Simulation summary

We ran HSE on Rb3Bi2NpTe6 (C2/m) and found that its calculated band gap is 2.24 eV. We ran r²SCAN on LaPd3Ge2 (C2/m) and found that its calculated band gap is 0.00 eV.